tetragonal PaRuSbAs in P4/nmm, tetragonal by r2SCAN => net magnetic moment 0.00 μB per atom